Simulation summary

PET-OMAD-S (machine-learned potential) run on Al₅P₂As₂Bi [R3m, no. 160], -0.5% biaxial strain in the (0001) plane finished: E_strained − E_unstrained = 0.499 meV/atom, average in-plane stress (σxx + σyy)/2 (tensile > 0) = -0.696 GPa